Crystal	Symmetry	Case	Functional	Remark	Result
perovskite BaTiO3 with 2 Y for Ba and 1 Ba vacancy in 8 formula units	-	lowest arrangement found, stress-free, space group P4mm, pseudocubic axes a ≤ b ≤ c, single domain at 0 K and fixed strain	DFT (LDA)	the same calculation in r2SCAN+rVV10 missed its lab check; functionals give different forms of the perovskite cell; the cell is polar, so this may be a frozen ferroelectric's response	ε$_r$ along b between E = −1 and +1 MV/cm 55.7; ΔP$_b$ from 0 to 1 MV/cm (E ∥ b) 4.84 μC/cm2; energy storage density at 1 MV/cm along b 2.41 J/cm³
Cu$_4$Zr$_3$Si$_6$	I4/mmm, no. 139	r2SCAN lattice parameters and atomic positions	r2SCAN with spin–orbit coupling + Boltzmann transport with a constant mean free path	not checked against measurements	orbital magnetoresistance with the field perpendicular to the current (three-axis average, field × mean free path = 100 T nm) 3.3 %; orbital magnetoresistance with the field perpendicular to the current (three-axis average, field × mean free path = 1000 T nm) 81 %; longitudinal orbital magnetoresistance Δρ/ρ at Bℓ = 100 T nm, averaged over three axes 1.5 %; longitudinal orbital magnetoresistance Δρ/ρ at Bℓ = 1000 T nm, averaged over three axes 22 %
NiCp2 adsorbed on Ru(0001), with a full layer of H in fcc hollows	-	molecular adsorbate, areal density 0.99 nm⁻²	r2SCAN+rVV10	-	distortion energy of the surface on adsorption 0.00 eV; ΔE$_{def}$ of the adsorbate 0.01 eV; interaction energy between the distorted adsorbate and distorted surface -0.76 eV; non-local van der Waals contribution to the adsorption energy -0.49 eV
zincblende GaAs	-	Ga-vacancy-assisted migration of Ga-site Ge, path: the lowest for long-range travel, charge -2	DFT-r2SCAN	-	diffusion barrier 2.22 eV
amorphous In-Ga-Zn oxide (In:Ga:Zn = 1:4:1)	-	Zn atom (neighbours O at 1.86, 1.93 and 2.20 Å; nearest metal Ga at 2.62 Å; 1.65 Å from the defect) with the most spin in its sphere at an O vacancy (charge +1; the missing O was bonded to 1 Ga and 2 Zn; nearest metals Zn at 1.6 Å, Ga at 2.0 Å, Zn at 2.2 Å, Ga at 3.2 Å and In at 3.6 Å)	DFT-r2SCAN	not checked against measurements; a learned potential made the glass; the isotropic part lacks core polarization; this form is never the stable one in HSE06	isotropic HFCC of ⁶⁷Zn 342 MHz; ⁶⁷Zn hyperfine tensor eigenvalue closest to zero 327 MHz; principal ⁶⁷Zn HFCC (middle in magnitude) 332 MHz; largest-magnitude ⁶⁷Zn A-tensor principal component 366 MHz
CH$_2$CC* dissociation into CH$_2$* + C2* on the nitrogen-terminated (10-11) surface of ε-TaN	-	-	r2SCAN+rVV10//rev-vdW-DF2	the same calculation in rev-vdW-DF2 missed its lab check	activation barrier relative to the adsorbed reactant 1.41 eV
the first transition state in the aqueous cleavage of the Sn-O bond of Sn(OH)3-OIn(OH)2(H2O) (a cluster model of an oxide of In, Ga, Zn or Sn, such as IGZO or ITO) by HCl	-	3 further explicit waters, etchant at 1 mol/L, its parts already together, a path on which the metal first binds the new group; at this point: Sn-Cl forms	ωB97M-V/SMD//B3LYP-D4	-	Sn(central)–O(leaving) Wiberg index 0.41; q$_{IAO}$(central Sn) 1.93 e; q$_{IAO}$(leaving O) -0.87 e; Wiberg index for the partially formed Sn-Cl bond 0.14
AlCo	Pm-3m, no. 221	isolated [111] nanowire with a diameter of 1.06 nm, made, modeled as a periodic Al$_{19}$Co$_{19}$ cell of 38 atoms	RPBE on rescaled PBEsol geometries	-	electronic density of states at the Fermi energy, N(E$_F$) 0.694 states/(eV atom)
gas-phase dissociation SiBr(OMe)2 → Si(OMe)2 + Br	-	-	r2SCAN-D4//ωB97X-D3(BJ)	not checked against measurements	bond dissociation energy (BDE) at 0 K 2.39 eV
clean nickel (111) surface	-	ordered monolayer of the thiol C4H10S (R-SH → RS* + ½ H2, R = butyl), molecules packed at 5.5 per nm², 2 to a cell	optB88-vdW on rev-vdW-DF2 geometries	this kind of calculation missed its lab check; such changes were mostly too negative; noisy by about 0.05 eV	WF shift vs. uncoated substrate -1.73 eV
Au	Fm-3m, no. 225	mode I cleavage on (100), fracture between adjacent planes of atoms initially 2.06 Å apart	r2SCAN+rVV10 on r2SCAN geometries	not checked against measurements	work of cleavage into two relaxed (1×1) surfaces 2.75 J m⁻²; unrelaxed cleavage energy (total for both faces) 2.78 J m⁻²; σ$_{max}$ of the rigid traction–separation curve (estimated at the r²SCAN peak position) 16.9 GPa
reaction Ti(CH3NCH2)(N(CH3)2)* → Ti(N(CH3)2)* + CH3NCH2* on Si-terminated C54-TiSi2(111)	-	-	RPBE//rev-vdW-DF2	this method puts whole depositions too far uphill	reaction energy at infinite separation of the adsorbed species -0.33 eV
one adsorbed copper atom on a dimerized Ge(100)-(2×1) surface whose dimer atoms each carry a single hydrogen atom	-	adsorption only, no surface reaction	DFT-PBEsol	the same calculation in r2SCAN+rVV10 missed its lab check; an atom lies within the surface	E$_b$ = E$_{slab}$ + E$_{atom}$ − E$_{slab}$+atom 2.26 eV
clean GaN (10-10)	-	reaction Al (adatom) + Ga (top layer) → Al (top layer) + Ga (adatom) (an adatom's exchange into the top layer), 1.32 nm² slab cell	r2SCAN+rVV10	not checked against measurements	activation energy 1.08 eV; reverse barrier 2.76 eV
TiO$_2$ in the rutile structure with La on 2 of the Ti sites and 1 O site left vacant in 8 formula units	-	+2% biaxially strained (110) film, most favorable arrangement found, P1 structure, a ≤ b in the ideal rutile setting	PBEsol on r2SCAN+rVV10 geometries	not checked against measurements; the rutile cell is partly reconstructed; for one orientation of the dopants	average oxygen Born charge along a -2.43 e; average Born effective charge of O along the b axis -2.50 e; Born effective charge along c averaged over all O ions -2.85 e
monolayer MoS$_2$ with 8.6 × 10¹⁴ cm⁻² of its sulfur atoms replaced by fluorine	-	reaction S(surface) + HF(g) + 1/2 H2(g) → F(surface) + H2S(g), lateral cell area of 1.40 nm²	rev-vdW-DF2//r2SCAN+rVV10	not checked against measurements; a rebuilt layer, which a real surface needn't reach	cumulative average reaction energy up to this coverage, starting from zero 1.60 eV; coverage-averaged reaction energy, 5.7 nm⁻² → this coverage 1.26 eV